Computed values

bare (110) face of tungsten, reaction HfCp(NMe2)3 → C11H22HfN3* + H* (by C-H scission; HfCp(NMe2)3 = (cyclopentadienyl)tris(dimethylamido)hafnium) at a full inhibitor layer of iodoethane (bound by EtI → C2H4* + I* + ½ H2; 2.7 per nm²), less one molecule per cell,, in-plane cell area 1.48 nm²; rev-vdW-DF2//r2SCAN+rVV10 (remark: not checked against measurements; an unconfirmed saddle; the inhibitors move aside, over an unknown barrier; the reference layer relaxed to a lower form); saddle-point energy relative to the isolated reactants -0.40 eV; activation energy from the adsorbed state 0.69 eV; ETS(inhibited) − ETS(uninhibited), each at its best site 2.26 eV
manganese-doped HfO₂, antipolar orthorhombic phase (Pbca), 3.12% of cation sites doped, 1.56% of oxygen sites vacant as compensation, zero stress, one Hf₃₁MnO₆₃ special quasirandom structure (SQS); PBEsol (remark: not checked against measurements); shortest pseudocubic lattice parameter 4.989 Å; intermediate pseudocubic lattice parameter 5.058 Å; pseudocubic long-axis length 5.215 Å
Al in Fm-3m, substitutional-interstitial Co-O pair (Co on the Al site), 108-site cell, d_pair = 3.37 Å, 2 host neighbors in common, CN(O–Al) = 4; r2SCAN (remark: not checked against measurements; too high if the lone guest has a lower state with a moment; may not be converged with the k-mesh); Eb (positive if bound) 0.037 eV
non-crystalline In–Ga–Zn oxide with [In]:[Ga]:[Zn] = 2:1:1, In atom (bonded to 6 O; 3.70 Å from the defect) at an O vacancy holding two H (charge +2; as one H on metal and a hydroxyl; the missing O was bonded to 1 In, 1 Ga and 2 Zn; nearest metals In at 1.8 Å, Zn at 2.0 Å, Zn at 2.2 Å, Ga at 2.4 Å and Zn at 3.6 Å); r2SCAN (remark: such values missed their lab check, which had only other elements; a learned potential made the glass); ¹¹⁵In NQCC (C_Q) -350 MHz; η (EFG) 0.65
initially bare Ni(111), after adsorbing 4.8 H per nm², 0.62 nm² cell; rev-vdW-DF2//r2SCAN+rVV10 (remark: its electronic state is in doubt; r2SCAN+rVV10 missed its lab check on level shifts); work function 5.37 eV; work function change upon surface modification 0.03 eV
O vacancy plus added H and F near the interface between amorphous Al₂O₃ and the amorphous InGaZnO₄ beneath it, depth in a-InGaZnO₄ = 6.4 Å, relative to interface 1; HISS (remark: one site in one model; not checked against measurements); binding energy (positive if bound) relative to a free H atom and a free F atom (Fermi level at the CBM of amorphous InGaZnO4) 7.03 eV
gas-phase dissociative ionization e⁻ + Si(allyl)(OMe)3 → Si(OMe)3 + allyl⁺ + 2 e⁻; r2SCAN-D4//ωB97X-D3(BJ) (remark: not checked against measurements); 0 K thermochemical threshold energy 11.34 eV
adsorbate-free (100) surface of Si₀.₅Ge₀.₅ with p(2×2)-ordered tilted dimers, surface Si atom (bonded to 2 Si and Ge, and to O of the adsorbate; 0.7 Å below the adsorbate-free surface's top heavy atom) beside intact adsorbed MeOH, coverage 0.82 × 10¹⁴ cm⁻²; HSE06 ΔSCF on r2SCAN+rVV10 geometries (remark: one random arrangement of the alloy); Si 2p3/2 XPS peak position on a binding-energy scale zeroed at the adsorbate-free surface's vacuum level and calibrated with one measured line 105.10 eV; Si 2p3/2 chemical shift referenced to the substrate's own Si 2p3/2 line 0.88 eV
gaseous TiCl2(NMe2)⁻, triplet, anion of: dichloro(dimethylamido)titanium; PBE0-D3(BJ)//ωB97X-D3(BJ) (remark: the singlet is spin-contaminated, so the true gap may differ much); Eel(S = 0) − Eel(S = 1) 0.24 eV
diamond cubic Si in Fd-3m, Pt on Si's site, net spin 0 μB at charge 0 and 1 μB at charge -1; HSE06 (remark: the spin is unsure; the carrier changes its orbital on the way; such barriers missed their lab check, and real ones can be far lower); Marcus barrier for electron capture in charge state 0 0.02 eV
bixbyite In₂O₃ in Ia-3, Fe at the In position, charge +1, spin 2, on the In site with 6 O at a mean 2.19 Å, about C2 symmetry, nucleus: In with 6 O at 2.12 to 2.29 Å, 3.33 Å from the atom with the most spin, mean of 2 alike; HSE06 (remark: the isotropic part lacks core polarization); principal ¹¹⁵In hyperfine coupling constant of smallest magnitude 14.4 MHz; ¹¹⁵In A-tensor principal component (middle in magnitude) 14.4 MHz; ¹¹⁵In HFC tensor principal value of greatest magnitude 17.8 MHz
methyl-terminated amorphous SiO₂ with residual OH (2.8 Si-CH₃ and 1.4 OH per nm²), a model of SiOCH, reaction O-H* + Ru(EtCp)(dmpd) → O-Ru(dmpd)* + EtCpH (Ru(EtCp)(dmpd) = (2,4-dimethylpentadienyl)(ethylcyclopentadienyl)ruthenium), in-plane cell area 1.45 nm²; r2SCAN+rVV10 (remark: one patch of a glass that a learned potential made; the slab may have a lower form); net Bader charge of the reacting O atom at the TS -1.57 e; net Bader charge of the reacting H atom at the TS 0.21 e; net Bader charge of the reacting Ru atom at the TS 0.82 e